When AlN (P63mc) is measured, the band gap is 6.1 eV. GW (G0W0@PBE) predicts that AlN [P-6m2] has a calculated band gap of 2.82 eV. r²SCAN gives VS2 [Pa-3] (remark: doubtful: it includes the strain energy of another functional's geometry) an energy of formation of -0.80 eV per atom. EAM (force field) predicts that CoNiAl [P3m1] (-0.75% biaxial strain in the (10-10) plane) has an energy relative to the unstrained cell of 1.150 meV/atom and a mean in-plane stress, positive in tension of -2.119 GPa. GGA-PBEsol gives Zr3SnO8 [Pm-3m] a volume of 10.9 Å³ per atom.